First-principles data

compound; symmetry; system; method; remark; formation enthalpy [eV]
Cs2SnBr4I2; I4/mmm; neutral Br vacancy, 36-atom cell, from the pure elements; DFT (r2SCAN); -; 1.71
Na2LaYSe4; P2/m; neutral missing sodium atom (site 2 of 2), relative to the pure elements, supercell of 32 atoms; DFT (r2SCAN); -; 3.75
Ti2Zr2MoC5; R3m; neutral zirconium on the molybdenum site, relative to the pure elements, supercell of 40 atoms; hybrid DFT (HSE06); doubtful: it includes the strain energy of another functional's geometry; -1.94
Zr2V3W; R-3m; neutral missing zirconium atom, relative to the pure elements, supercell of 24 atoms; vdW-DF-C09; doubtful: it includes the strain energy of another functional's geometry; 5.33
Hf2TiTe6; R-3; neutral Cu interstitial, 36-atom cell, from the pure elements; BEEF-vdW; doubtful: it includes the strain energy of another functional's geometry; 0.47
Hf2Pd9Bi; P4/mmm; neutral missing palladium atom (site 4 of 4), relative to the pure elements, supercell of 24 atoms; PET-OMAD-S (machine-learned potential); -; 1.55
ZrTa2Pt2Se10; P3m1; neutral missing platinum atom (site 1 of 2), relative to the pure elements, supercell of 45 atoms; HSE06+D3(BJ); doubtful: it includes the strain energy of another functional's geometry; 3.78
CaNb3O8; Cm; neutral Nb interstitial, 36-atom cell, from the pure elements; PET-MAD-S 1.6 (machine-learned potential); -; 1.13
Cs2ThBr5I; I4mm; neutral iodine on the bromine site (5-fold site), relative to the pure elements, supercell of 36 atoms; DFT (r2SCAN); -; 0.60
In4Ga2AlP7; R3m; neutral In vacancy (site 4 of 4), 42-atom cell, from the pure elements; r2SCAN+D3(BJ)-ATM; -; 4.38
Ta2CuAl5; P4/mmm; neutral missing aluminum atom (next to 6 Al, 2 Cu and 4 Ta), relative to the pure elements, supercell of 32 atoms; DFT (r2SCAN); -; 2.99
Ge4SSeTe2; R3m; neutral missing tellurium atom (site 1 of 2), relative to the pure elements, supercell of 32 atoms; hybrid DFT (HSE06); doubtful: it includes the strain energy of another functional's geometry; 1.76